r2SCAN+rVV10 gives trigonal W₂S₃Se (space group P3̄m1) (+2.4% isotropic strain within the (0001) plane) a calculated band-gap energy of 0.62 eV. PBE predicts that cubic LiAg₂As (space group Fm3̄m) has a calculated band-gap energy of 0.00 eV. PBEsol gives rhombohedral ScInN₂ (space group R3̄m) (-2% isotropic strain within the (0001) plane) a min. optical phonon freq. at Γ (imag. as negative) of 139.7 cm⁻¹. HSE06@PBE predicts that TaNb3N4 (space group Pmm2) (+3% uniaxial strain along [010]) has a calculated direct gap Eg,dir of 1.028 eV. PBE predicts that LuNbO4 (space group P21) (remark: doubtful: it includes the strain energy of another functional's geometry) has a heat of formation of -3.04 eV/atom. optB88-vdW gives tetragonal BaSnHf₂O₆ (space group P4/mmm) a calculated direct gap Eg,dir of 3.253 eV. PET-OMat-S (machine-learned potential) gives orthorhombic Cs₂CoSe₂ (space group Ibam) (-0.8% isotropic strain within the (100) plane) (remark: not the ground state) a volume of 35.5 Å³ per atom. GW (G0W0@PBE) predicts that orthorhombic SnGeSSe (space group Pmc2₁) (+2% isotropic strain within the (001) plane) has a calculated direct gap Eg,dir of 1.208 eV. PBE gives monoclinic Pt₃NiSi₄ (space group Pm) (-2% isotropic strain within the (010) plane) a maximum first-shell bond length around platinum of 2.904 Å and a (010) out-of-plane strain of 2.172 %. LDA gives a sheet of HgSnS2 an average in-plane Young's modulus of the sheet of 25.01 N/m. PET-OMat-S (machine-learned potential) predicts that rhombohedral SnGe₄Se₅ (space group R3m) has a heat of formation of -0.26 eV/atom. PBEsol gives SnGeSi2O8 (space group Imm2) a hole eff. mass (directional harmonic avg.) of 1.314 m0.